Simulation summary

Sr2CN2F2 in P-3m1, +1% uniaxial strain along [1-100] / HISS / volume 16.8 Å3/atom